* cubic Br6SnSr (space group Fm-3m): HSE06 volume 45.1 Å3/atom
* rhombohedral BiCd2O6Y (space group R3): MACE-MPA-0 (machine-learned potential) volume 14.5 Å3/atom
* orthorhombic NbTa4W (space group Amm2): HSE06 volume 17.6 Å3/atom
* monoclinic AgAu2In2Pd (space group C2): GGA-PBEsol volume 17.7 Å3/atom
* tetragonal Ag2Mg3Rh (space group P4/mmm): vdW-DF volume 18.1 Å3/atom
* monoclinic AlAsGaIn5Sb6 (space group Cm): PET-MAD-S 1.6 (machine-learned potential) volume 32.1 Å3/atom
* monoclinic BaBr2MgO2Pb (space group Cm): r²SCAN volume 23.4 Å3/atom
* trigonal Al3NiRh2 (space group P-3m1): LDA volume 12.5 Å3/atom
* tetragonal La2Mg2Pd (space group I4/mmm), biaxial ε∥ = -1.5%, (001) plane: HSEsol volume 26.4 Å3/atom
* tetragonal GeSi5 (space group I-4m2), pressurized to 2 GPa: GGA-PBEsol volume 20.0 Å3/atom
* tetragonal PtTa (space group P4/mmm): LDA volume 15.5 Å3/atom
* monoclinic Al3Ni (space group C2/m), under uniaxial strain of -1% in the [100] direction: PET-OMAD-S (machine-learned potential) volume 13.8 Å3/atom